Calculated properties

crystal & space group & method & remark & enthalpy of formation [eV per atom] \\
\hline
C1 Ta1 V2 & P6_3/mmc & WC & doubtful: it includes the strain energy of another functional's geometry & -0.3 \\